{"compound": "argutite (germanium(IV) oxide)", "system": "uniaxial [110] strain of +2%, laterally clamped", "method": "DFT (r2SCAN)", "mean nearest-neighbour (NN) spacing [Å]": 1.881, "shortest bond length from Ge to its first coordination sphere [Å]": 1.874, "longest center-to-vertex distance in the Ge coordination polyhedron [Å]": 1.954}
{"compound": "Al2As4Ga5Sb3", "space_group": "R3m", "system": "-1.5% equibiaxial strain in (10-10), other strain components zero", "method": "DFT (r2SCAN)", "mean nearest-neighbour (NN) spacing [Å]": 2.480, "shortest bond length from Al to its first coordination sphere [Å]": 2.432, "longest center-to-vertex distance in the Al coordination polyhedron [Å]": 2.637}
{"compound": "OSc2", "space_group": "P6_3mc", "system": "at the lattice parameters of Sc2N", "method": "DFT (r2SCAN)", "mean nearest-neighbour (NN) spacing [Å]": 2.244, "⟨d⟩ from the O site to its 6 NNs [Å]": 2.246}
{"compound": "Ca4TeSF4", "space_group": "C2/m", "system": "on the lattice of Ca4SeSF4", "method": "DFT (r2SCAN)", "mean nearest-neighbour (NN) spacing [Å]": 2.389, "⟨d⟩ from the Te site to its 6 NNs [Å]": 2.945}
{"compound": "MgSe3Zn2", "space_group": "P31m", "system": "at the lattice parameters of MgZn2S3", "method": "DFT (r2SCAN)", "mean nearest-neighbour (NN) spacing [Å]": 2.355, "⟨d⟩ from the Se site to its 4 NNs [Å]": 2.375}
{"compound": "Ir3Nb", "space_group": "P6_3/mmc", "system": "at the lattice parameters of WIr3", "method": "DFT (r2SCAN)", "mean nearest-neighbour (NN) spacing [Å]": 2.706, "⟨d⟩ from the Nb site to its 12 NNs [Å]": 2.741}
{"compound": "Ta2AlC", "space_group": "R3m", "system": "on the lattice of Ta2InC", "method": "DFT (r2SCAN)", "mean nearest-neighbour (NN) spacing [Å]": 2.398, "⟨d⟩ from the Al site to its 12 NNs [Å]": 3.055}
{"compound": "Cd4Hg3MgSe8", "space_group": "P3m1", "system": "at the lattice parameters of MgCd4Hg3S8", "method": "DFT (r2SCAN)", "mean nearest-neighbour (NN) spacing [Å]": 2.535, "⟨d⟩ from the Se site to its 4 NNs [Å]": 2.544}
{"compound": "Ge3O8Ti", "space_group": "Pmmm", "system": "at the lattice parameters of Ge3SiO8", "method": "DFT (r2SCAN)", "mean nearest-neighbour (NN) spacing [Å]": 1.849, "⟨d⟩ from the Ti site to its 6 NNs [Å]": 1.891}
{"compound": "Cd3Se7Zn4", "space_group": "R3m", "system": "+2% equibiaxial strain in (0001), other strain components zero", "method": "hybrid DFT (HSE06)", "mean nearest-neighbour (NN) spacing [Å]": 2.540, "shortest bond length from Cd to its first coordination sphere [Å]": 2.641, "longest center-to-vertex distance in the Cd coordination polyhedron [Å]": 2.675}
{"compound": "AgTi4", "space_group": "I4/mmm", "system": "shear strain of +1.5% between the [100] and [001] directions", "method": "DFT (r2SCAN)", "mean nearest-neighbour (NN) spacing [Å]": 2.839, "shortest bond length from Ti to its first coordination sphere [Å]": 2.824, "longest center-to-vertex distance in the Ti coordination polyhedron [Å]": 2.966}
{"compound": "BNT (NaBiTi2O6)", "space_group": "Imm2", "method": "DFT (r2SCAN)", "remark": "doubtful", "mean nearest-neighbour (NN) spacing [Å]": 1.981}
{"compound": "AgAl2Li", "space_group": "P4/mmm", "system": "at the lattice parameters of PdAgAl2", "method": "DFT (r2SCAN)", "mean nearest-neighbour (NN) spacing [Å]": 2.675, "⟨d⟩ from the Li site to its 8 NNs [Å]": 2.649}
{"compound": "AsNb8P7", "space_group": "Cmm2", "system": "+1.6% equibiaxial strain in (010), other strain components zero", "method": "DFT (r2SCAN)", "mean nearest-neighbour (NN) spacing [Å]": 2.570, "shortest bond length from P to its first coordination sphere [Å]": 2.561, "longest center-to-vertex distance in the P coordination polyhedron [Å]": 2.593}
{"compound": "N2SeTh2", "space_group": "P-3m1", "system": "uniaxial [1-100] strain of +2%, laterally clamped", "method": "DFT (r2SCAN)", "mean nearest-neighbour (NN) spacing [Å]": 2.520, "shortest bond length from Th to its first coordination sphere [Å]": 2.357, "longest center-to-vertex distance in the Th coordination polyhedron [Å]": 2.433}
{"compound": "In2AlAs3", "space_group": "Cm", "system": "on the lattice of In2AlSb3", "method": "DFT (PBEsol)", "mean nearest-neighbour (NN) spacing [Å]": 2.615, "avg. 1NN shell distance (As site) [Å]": 3.141}